[r2SCAN meta-GGA] Rb2TlInBr4 (P2/m) (remark: doubtful): directionally averaged hole effective mass (harmonic mean) = 2.358 m_0
[DFT-LDA] SrSnSO6 (P312): mean clamped-ion dielectric constant = 3.456, static refractive index n(0) averaged over directions = 1.859, birefringence (ne − no) = -0.168
[r2SCAN meta-GGA] Pb3Hg3SeTe5 (Pmm2): directionally averaged hole effective mass (harmonic mean) = 0.476 m_0
[PBEsol+DMFT] TaMoAuPt (Pmmm): maximum PM-phase persistent d-shell moment = 0.256 μ_B, max. instantaneous d moment = 1.758 μ_B, m*/m_band = 1.126